Simulation summary

Within r²SCAN ΔSCF on r²SCAN+rVV10 geometries, an N atom (in C4H12NSi; bonded to 2 C and Si; accepting an H bond from O) of the adsorbed product of the step O-H* + SiMe2(NMe2)2 → O-SiMe2(NMe2)* + HNMe2 on a-SiO₂ functionalized with OH at 4.1 groups/nm² (coverage 0.69 per nm²) (remark: its lab check passed, but had no case like this; one small patch, and a learned potential made the glass; the surface is metastable, as it has a lower form; the product may have lower forms) is found to have an EB(N 1s) (adsorbate-free surface E_vac = 0, calibrated to one experimental line) of 404.63 eV.
gaseous FeH(CO)4 (name: tetracarbonylhydridoiron) was studied in B2GP-PLYP-D3(BJ)//ωB97X-D3(BJ) (remark: not checked against measurements; the double hybrid and the other functionals disagree), where its VEA equals 3.20 eV, its adiabatic electron affinity Eea equals 4.06 eV and its vertical detachment energy of the anion equals 4.53 eV.
Within r²SCAN, an O atom (bonded to 3 Ga; 2.58 Å from the defect) at an O vacancy (charge +2; the missing O was bonded to 1 In and 2 Ga; nearest metals Ga at 1.9 Å, Ga at 2.2 Å, In at 2.7 Å, Ga at 3.2 Å and Zn at 3.5 Å) in low-density a-InGaZnO₄ (ρ = 5.24 g/cm³) (remark: not checked against measurements; a learned potential made the glass; without the cell's charged background, about 0.2 eV higher per unit of positive charge; with the core hole its sign may differ) is found to have an initial-state ΔBE(O 1s) vs. the O mean in the defect-free film of 0.83 eV and an O 1s BE shift (initial state only, same atom, defective minus pristine) of 0.24 eV.
Within ωB97M-V//ωB97X-D3(BJ), the gas-phase ion-pair formation e⁻ + GeEt4 → GeEt3⁺ + C2H5⁻ + e⁻ (remark: not checked against measurements) is found to have a thermodynamic energy threshold E_thr at 0 K of 9.53 eV.
Within r²SCAN, the point defect Ni_Si in TiSi [Pnma] (remark: not checked against measurements) is found to have a ΔEf relative to the most stable Ni site (Ti-rich limit set by E_f = 0 for a native defect) of 0.00 eV, a ΔEf relative to the most stable Ni site (Si-rich limit set by E_f = 0 for a native defect) of 2.66 eV and a relative formation energy of Ni (most stable site = 0) at chemical potentials midway between the two limits of 0.00 eV.
Within RPBE, an ordered alloy with P on 1 of 8 As sites in GaAs [F-43m] (neutral Ga8As7P cell of symmetry F-43m, in tension along [111], other stresses relaxed) is found to have a true stress at 1% tensile strain of 1.14 GPa, a true stress at 2.5% tensile strain of 2.76 GPa, a true stress at 5% tensile strain of 5.22 GPa, a true stress at 7.5% tensile strain of 7.27 GPa, a true stress at 10% tensile strain of 8.80 GPa and a true stress at 12.5% tensile strain of 9.68 GPa.
Within rev-vdW-DF2 on r²SCAN+rVV10 geometries, one Mn adatom on freestanding intact graphene with the in-plane lattice expanded by 4% biaxially (remark: not checked against measurements; assumes that the spin changes freely) is found to have an Eb for penetration through the sheet, from the landing site of 5.13 eV.
C on O's site in a stack of monoclinic HfO2(010) between W(110) electrodes (1.4 Å from the electrode's outer plane at interface 1, at a site bonded to 1 Hf + 2 W, 9.4×10¹³ per cm²) was studied in PBEsol (remark: one site in one model; the defect moves or rebonds away from this site; includes a wider rearrangement of the stack; only its sign was checked against measurements), where its electron barrier shift (positive for an increase in effective work function) equals 0.04 eV.